Computed values

A sheet of VSb3Se8 in R-3m (1 layer) was studied in r2SCAN+D3(BJ), where its work function φ equals 5.60 eV.
Within DFT (PBEsol), Nb2TaMo3W3 in Cm is found to have a D(E) averaged from about 0.4 eV below to about 0.4 eV above EF of 0.487 states/eV per atom and a mixing enthalpy with respect to C2/m Nb₂TaW₆ and C2/m Nb₂TaMo₆ of -2.020 meV/atom.
A substitutional Nb impurity at the Ti site (site 3 of 4) in Ga₁₁ZnTi₄ in P4mm, no. 99 (12.5% Nb) was studied in r2SCAN meta-GGA, where its cell parameter a equals 3.834 angstrom, its unit-cell parameter c equals 16.70 angstrom, its average of the 12 shortest interatomic distances from the doping site equals 2.774 angstrom and its relative change in mean atomic volume equals 0.283 %.
A neutral Ge-on-Mg antisite in Mg3NiIn3Ge2 in P31m (27-atom cell) was studied in DFT-LDA, where its D(E) averaged from about 0.4 eV below to about 0.4 eV above EF equals 0.328 states/eV per atom.
A substitutional Au impurity at the Rh site in RhNbAs₂ in Pnma, no. 62 (1 in 8) was studied in r2SCAN-L, where its D(E) averaged from about 0.4 eV below to about 0.4 eV above EF equals 0.410 states/eV per atom.
A (1 1 0) slab of Ni₃Co₄Ru in Pmm2, no. 25 (4.1 Å film) was studied in DFT (PBEsol), where its work function φ equals 5.14 eV.
Within DFT-LDA, a substitutional I impurity at the S site in AuLaSTe in Pbcm, no. 57 (1 in 8) is found to have a calculated widest gap in the density of states around EF of 0.728 eV and a calculated HOMO-LUMO gap of 0.000 eV.
In₂Sc₄O in I4/mmm, no. 139 was studied in DFT (PBEsol), where its D(E) averaged from about 0.4 eV below to about 0.4 eV above EF equals 0.615 states/eV per atom.
Within r2SCAN meta-GGA, a substitutional Ni impurity at the Ta site in wolframite-type TaGaO₄ (1 in 4) is found to have a substitution energy E_sub of 10.44 eV.
Nb2GaC in R-3m was studied in HSE06 hybrid DFT, where its calculated Eg equals 0.00 eV.
Within HSE06 hybrid DFT, Fe substituting for Ir (site 2 of 2) in RuIr3 in I4/mmm (1 in 24) (remark: doubtful) is found to have a net spin magnetization integrated over the cell of 3.462 μB.
A substitutional Au impurity at the Ag site in InCuAgPd₂ in R3m, no. 160 (1 in 7) was studied in r2SCAN meta-GGA, where its cell parameter a equals 2.932 angstrom, its unit-cell parameter c equals 32.55 angstrom, its average of the 12 shortest interatomic distances from the doping site equals 2.832 angstrom and its relative change in mean atomic volume equals 0.092 %.